Calculated properties

* tetragonal BaSe3 (barium triselenide) in P-421m, tetragonal, uniaxial strain ∥ [100]: +3.6%: r2SCAN meta-GGA (remark: without LO-TO splitting) top optical phonon 253 cm⁻¹
* monoclinic Ge2STe in Cm, monoclinic, biaxially strained by -0.5% in the (001) plane: DFT-LDA volume 22.3 Å³ per atom
* cubic intermetallic Sr2Cu in Fm-3m, cubic, fixed Sr2Rh cell: rev-vdW-DF2 mean Fermi velocity 3.760 10⁵ m/s
* Ca3GeN3 in R-3: optB88-vdW computed band gap 0.68 eV
* orthorhombic calcium vanadium oxide Ca2VO3 in Immm, orthorhombic, uniaxial strain ∥ [010]: -1.6%: r²SCAN+D3(BJ) net moment 0.00 μB per atom
* rhombohedral BSTa in R-3m, rhombohedral: rVV10 energy of formation -0.94 eV per atom
* LaPdSi in P63/mmc: LAK computed band gap 0.00 eV
* monoclinic magnesium copper fluoride MgCuF4 in P21/c, monoclinic: r2SCAN meta-GGA largest spin moment on one atom 0.797 μB
* tetragonal scandium zirconium carbide Sc4ZrC4 in I4/m, tetragonal: r2SCAN meta-GGA energy of formation -0.61 eV per atom
* LaBi4AgS8 in R3m: DFT (PBEsol) mean electron mass 0.81 electron masses
* tetragonal intermetallic Y6Mg2AlIn3 in I4mm, tetragonal, fixed Y6Zn2AlIn3 cell: HSE06 hybrid DFT computed band gap 0.00 eV
* Al2TaC3 in P-3m1: r2SCAN meta-GGA energy of formation -0.04 eV per atom
* hexagonal hafnium diboride: DFT (PBEsol) density of states within about 0.4 eV of the Fermi level 0.095 states/eV per atom, Drude plasma energy (mean over directions) 4.722 eV, Drude plasma energy (in the basal plane) 4.789 eV, Drude plasma energy (along c) 4.585 eV, resistivity times mean free path, ρλ (mean over directions) 21.67 10⁻¹⁶ Ω m², resistivity times mean free path, ρλ (in the basal plane) 21.06 10⁻¹⁶ Ω m²
* monoclinic cesium vanadium sulfide CsVS2 in C2/c, monoclinic: MS-PBEl (remark: doubtful: it includes the strain energy of another functional's geometry) energy of formation -1.14 eV per atom
* orthorhombic intermetallic La4NiIn3 in Pmm2, orthorhombic: r²SCAN+rVV10 energy of formation -0.47 eV per atom
* orthorhombic titanium niobium silicide TiNbSi2 in Pmc21, orthorhombic: r2SCAN meta-GGA density of states within about 0.2 eV of the Fermi level 0.526 states/eV per atom
* trigonal magnesium zinc fluoride MgZn2F6 in P-31m, trigonal, at 12 GPa: DD-RSH-CAM computed band gap 12.06 eV
* hexagonal intermetallic TaAu2 in P6/mmm, hexagonal: RPA@r²SCAN energy of formation -0.04 eV per atom
* Ti8Hg in I4/mmm: DFT (PBEsol) (remark: without LO-TO splitting) top optical phonon 268 cm⁻¹
* rhombohedral AsCaCdCl in R-3m, rhombohedral: rVV10 elastic constant C13 32.74 GPa, elastic constant C33 38.98 GPa, elastic constant C44 25.44 GPa, Poisson's ratio (Hill average) 0.297
* orthorhombic intermetallic NbVFe in Imma, orthorhombic: HSE06 hybrid DFT (remark: without LO-TO splitting) top optical phonon 418 cm⁻¹
* cubic intermetallic PdAg7 in Fm-3m, cubic: HSE06 hybrid DFT (remark: without LO-TO splitting) top optical phonon 168 cm⁻¹
* beta-niobium monohydride: PET-OMAD-S (machine-learned potential) (remark: without LO-TO splitting) top optical phonon 1575 cm⁻¹
* InGa3AsSb3 in P3m1: PET-MAD-S 1.6 (machine-learned potential) volume 28.9 Å³ per atom
* Pd2InSn in P4/mmm: DFT (PBEsol) (remark: doubtful) mean Fermi velocity 8.187 10⁵ m/s
* MgCdZn2O4 in Pmm2: rVV10 shear modulus (Hill average) 33.58 GPa, Young's modulus (Hill average) 91.90 GPa, Poisson's ratio (Hill average) 0.368, longitudinal speed of sound in a polycrystal 5.582 km/s, transverse speed of sound in a polycrystal 2.549 km/s
* tetragonal intermetallic MgNiIn in I4mm, tetragonal, fixed MgPtIn cell: rMS-RPBEl density of states within about 0.2 eV of the Fermi level 0.448 states/eV per atom, mean Fermi velocity 6.345 10⁵ m/s
* hexagonal sodium vanadium iodide NaVI3 in P63/mmc, hexagonal: HSE06 hybrid DFT (remark: not the ground state) volume 37.9 Å³ per atom
* tetragonal yttrium hafnium nitride Y2HfN3 in I4/mmm, tetragonal: rev-vdW-DF2 volume 13.4 Å³ per atom
* monoclinic cadmium gold fluoride CdAu2F8 in C2/m, monoclinic: r²SCAN+rVV10 density 6.777 g/cm³, mean distance to the nearest neighbour 1.954 Å, lattice constant a 9.445 Å, lattice constant b 6.544 Å, lattice constant c 5.315 Å, β of the conventional cell 100.9 °
* cubic zinc nickel phosphide ZnNiP in F-43m, cubic: HSE06 hybrid DFT (remark: doubtful: it includes the strain energy of another functional's geometry) energy of formation -0.18 eV per atom
* MgCd2HgS4 in Pm, +2.4% uniaxial strain along [001], other dimensions held: DFT-LDA energy relative to the unstrained cell 3.557 meV/atom, uniaxial stress, positive in tension 1.978 GPa